We ran DFT (r2SCAN) on GaAl3P4 (P-43m) and found that its 1/α at 30.4 nm (TDDFT) is 173.1 nm, its 1/α at 58.4 nm (TDDFT) is 54.2 nm, its TDDFT reflectance at 30.4 nm is 0.14 % and its TDDFT reflectance at 58.4 nm is 5.4 %.
When MgP₄Si₂Zn (No. 82) is calculated with DFT (r2SCAN), the 1/α at 30.4 nm (TDDFT) is 125.2 nm, the 1/α at 58.4 nm (TDDFT) is 38.0 nm, the TDDFT reflectance at 30.4 nm is 0.15 % and the TDDFT reflectance at 58.4 nm is 5.9 %.
When Cs2RuCl6 (Fm-3m) is calculated with DFT (r2SCAN), the 1/α at 30.4 nm (TDDFT) is 105.4 nm, the 1/α at 58.4 nm (TDDFT) is 8.5 nm, the TDDFT reflectance at 30.4 nm is 0.41 %, the TDDFT reflectance at 58.4 nm is 14.8 % and the α⁻¹(30.4 nm)/α⁻¹(58.4 nm) is 12.4.
We ran DFT (r2SCAN) on RaVSe3 (Cmc21) and found that its 1/α at 30.4 nm (TDDFT) is 104.7 nm, its 1/α at 58.4 nm (TDDFT) is 10.8 nm, its TDDFT reflectance at 30.4 nm is 0.17 % and its TDDFT reflectance at 58.4 nm is 16.5 %.